Simulation summary

| crystal | space group | system | functional | remark | me* [m0] |
|---|---|---|---|---|---|
| hexagonal Ca6GaN5 | No. 193 | same cell size and shape as Sr6GaN5 | PBE | - | 0.30 |
| hexagonal ordered Ge0.5Si0.5O2 | No. 173 | - | SCAN | - | 0.53 |
| tetragonal LiLaTi2O6 | No. 121 | - | r2SCAN | doubtful | 0.77 |
| monoclinic ordered SnSe0.75S1.25 | No. 8 | - | PBE+D3(BJ) | - | 0.48 |
| rhombohedral LiHTa2O6 | No. 146 | - | PBEsol | - | 1.48 |
| Li2TaNbSe6 | R3 | - | PBE | - | 0.35 |
| orthorhombic ordered Ga0.4Al0.6Sb | No. 44 | biaxially strained by -2.25% in the (100) plane | rSCAN | - | 0.17 |
| In2GaAlO6 | P-6m2 | -2% biaxial strain in the (11-20) plane | rSCAN | - | 0.26 |
| rhombohedral Y2Sc2InN5 | No. 160 | - | PBEsol | - | 0.34 |
| monoclinic Zr2HfGeO8 | No. 8 | same cell size and shape as Zr2TiGeO8 | BLYP | doubtful | 1.13 |
| InI | Cmcm | +1.6% uniaxial strain along [010] | rev-vdW-DF2 | - | 0.23 |
| Zn6S5Se | P3m1 | - | PBE | - | 0.17 |
| monoclinic MgCd2ZnTe4 | No. 8 | - | LDA | - | 0.09 |
| Ga2AlAs3 | Imm2 | +1.6% uniaxial strain along [010], other dimensions held | PBE+D3 | - | 0.04 |
| monoclinic Cu2InAlO4 | No. 12 | biaxially strained by -1% in the (010) plane | PBEsol | - | 0.55 |
| Ga5Al3S8 | P3m1 | - | PBE+D3(BJ) | - | 0.66 |
| rhombohedral Pb3Si3N8 | No. 146 | - | vdW-DF-cx | - | 0.14 |
| rhombohedral Zn2HfSiO6 | No. 146 | under 4 GPa | PBEsol | - | 0.37 |
| tetragonal Pb2ZrTiO6 | No. 123 | under 7.5 GPa | LDA | doubtful | 0.67 |
| ScAl5N6 | P3m1 | - | PBEsol | - | 1.01 |
| orthorhombic YAgSTe | No. 25 | biaxially strained by +1% in the (001) plane | GLLB-SC | - | 0.47 |
| orthorhombic BaSrTi2O6 | No. 38 | same cell size and shape as BaSrHf2O6 | PW91 | - | 1.14 |
| cubic Li2O | No. 225 | under 6 GPa | PBE | - | 0.51 |
| KLaSn2O6 | Amm2 | +1% biaxial strain in the (010) plane | PBE | - | 0.18 |
| LuScSi2O7 | C2 | - | PBE | - | 2.42 |
| orthorhombic BaSrZr2O6 | No. 38 | - | PBE | - | 0.50 |
| rhombohedral Mg6HgTe7 | No. 160 | - | PBE | - | 0.12 |
| tetragonal SiTe2 | No. 122 | - | revPBE | - | 0.58 |
| trigonal WMoS2Se2 | No. 156 | - | PBE+D3(BJ) | - | 0.55 |
| hexagonal ordered W0.25Mo0.75S2 | No. 187 | biaxially strained by +0.5% in the (0001) plane | GFN1-xTB (tight binding) | doubtful: it relaxed to a cell whose proportions differ from the given one's by over 8% | 0.86 |
| orthorhombic Lu2Sc2InGa2N7 | No. 44 | - | PBE | - | 0.34 |
| HgAlGaSe4 | I-4 | - | PBEsol | - | 0.14 |